Simulation summary

Calculations on CaLa2Bi9 (No. 123) with r²SCAN+rVV10 yield a CIELAB lightness L* of 86, a color coordinate a* of 2, a b* (CIELAB color) of 3 and a C* (CIELAB color) of 4.